Crystal & Symmetry & Case & Functional & Remark & Result \\
\hline
alpha-aluminum oxide & - & C at an interstitial site ($\mathrm{C_{i}}$), charge +3, spin 1/2, about C1 symmetry, nucleus: Al with 6 O at 1.83 to 2.05 Å, 2.36 Å from the atom with the most spin & DD-PBE0 on HSE06 geometries & a lower, rearranged state exists; the isotropic part lacks core polarization & isotropic ²⁷Al hyperfine coupling a -12.5 MHz; axial ²⁷Al hyperfine coupling b (A∥ = a + 2b) 0.98 MHz \\
germanium (Ge) & - & substitutional N paired with substitutional Si ($\mathrm{N_{Ge}}$–$\mathrm{Si_{Ge}}$), total spin moment of 0 μB in the +1 charge state and 1 μB in the 0 charge state & DD-r2SCAN & one charge would lose its carrier to a band & mass-weighted displacement ΔQ between the charge states (+1/0) 5.90 amu^½ Å; largest displacement of an atom between the charge states (+1/0) 0.56 Å \\
amorphous multicomponent oxide with In, Ga and Zn cations in a mole ratio of 2:1:1 & - & O atom (bonded to 3 In and 1 Zn at 2.03 to 2.38 Å), defect-free quenched configuration #2 & LAK on r2SCAN geometries & such values missed their lab check; a learned potential made the glass & quadrupole coupling C_Q of ¹⁷O 1.92 MHz \\
diamond cubic Si & Fd-3m & B on Si's site next to interstitial Si, charge 0, spin 1/2, about Cs symmetry, nucleus: Si with 1 B at 2.02 Å and 3 Si at 2.35 to 2.38 Å, 2.02 Å from the atom with the most spin & DD-PBE0 on HSE06 geometries & this charge is never the stable one & net spin on the atom (in its Voronoi cell) 0.014 electrons \\
zinc oxide (ZnO) & - & Rh at the Zn position ($\mathrm{Rh_{Zn}}$), total spin moment of 2 μB in the +1 charge state and 3 μB in the 0 charge state & HSE06 & - & mass-weighted displacement ΔQ between the charge states (+1/0) 6.69 amu^½ Å; largest displacement of an atom between the charge states (+1/0) 0.83 Å \\
GaAl$_{7}$N$_{8}$ & Cm, #8 & Ni at the Ga position ($\mathrm{Ni_{Ga}}$), atomically ordered alloy, growth limit most favourable to defect formation, nickel and gallium chemical potentials of -0.66 and -0.27 eV, respectively, measured from the elements & r2SCAN with HSE06 band edges & an unsure finite-size correction; not checked against measurements & formation energy with Fermi level at valence band top (charge -3) 16.63 eV \\
the aqueous reaction HBr + Si(OH)3(OAl(OH)2(H2O)) → Si(OH)4 + AlBr(OH)2(H2O) & - & undissociated molecules at 1 mol/L in pure water, no explicit solvent & ωB97M-V/SMD//B3LYP-D4 & checked against only a few measurements & Gibbs energy of reaction at 25 °C -20.6 kJ/mol; electronic energy of reaction -14.2 kJ/mol \\
F-for-O substitution in amorphous In-Zn oxide with 1 In to every 2 Zn & - & charge -1, as a fluoride ion, with two electrons trapped near it, with F bonded to Zn at 1.98 Å, Zn at 2.26 Å, Zn at 2.39 Å & r²SCAN & a learned potential made the glass; the ion has left its site, so it's more like an interstitial near a neutral vacancy; in a larger cell the conduction band may take its electrons & highest harmonic wavenumber of the defect's atoms, with the host held 311 cm-1; Bader charge of that F -0.81 e \\
originally pristine α-quartz SiO$_{2}$(0001) siloxane surface that has adsorbed 3.5 HBr per square nanometer & - & in-plane supercell area: 1.44 nm2 & r2SCAN+rVV10 & a rebuilt layer, which a real surface needn't reach & mean Bader charge before the modification (surface Si bonded to 1 Br of the added atoms) 3.35 e; mean Bader charge after the modification (surface Si bonded to 1 Br of the added atoms) 3.25 e; mean length of the intact back bonds to O before the modification (surface Si bonded to 1 Br of the added atoms) 1.607 Å; mean length of the intact back bonds to O after the modification (surface Si bonded to 1 Br of the added atoms) 1.617 Å \\
SiFI3 adsorbed on Si-terminated TaSi2(10-12) & - & - & detailed balance with unit sticking on r2SCAN+rVV10//rev-vdW-DF2 & the same calculation in rev-vdW-DF2 missed its lab check on binding energies & log10 of the desorption rate constant in s⁻¹ (200 °C) 11.2; log10 of the desorption rate constant in s⁻¹ (300 °C) 12.1; log10 of the desorption rate constant in s⁻¹ (400 °C) 12.8 \\
F occupying the oxygen site in underdense a-InGaZnO$_{4}$ (ρ = 5.53 g cm⁻³) & - & q = +1, Ga–F–Zn bridging fluoride, 1.88 Å to Ga and 2.04 Å to Zn & r²SCAN & a learned potential made the glass & highest harmonic wavenumber of the defect's atoms, with the host held 452 cm-1; Bader charge of that F -0.78 e \\
phosphosilicate glass with one P to eight Si (modelled as Si32P4O74) & - & reaction P=O + HF → P(F)-OH of one molecule with one P=O bond, at one 1.45 Å bond picked as typical, with the attacked P bonded to O at 1.45, O at 1.57, O at 1.57 and O at 1.58 Å, and the double bond's O to 1 P, with the molecule beside it, before it reacts & r2SCAN+rVV10 & the glass is a bond-switching model & Bader charge of the attacked P 3.79 e; Bader charge of the double bond's O -1.48 e; Bader charge of the molecule's F -0.81 e; Bader charge of the transferred H 0.77 e \\